Simulation summary

At the r²SCAN level, Be at the Σ5 symmetric tilt grain boundary on the (310) plane with [001] tilt axis in fcc Cu (lowest-energy interstitial site, one solute atom per 0.81 nm²) (remark: this method missed its lab check) shows a dopant or impurity segregation energy, bulk Cu substitutional site as zero (negative if trapped) of -0.51 eV.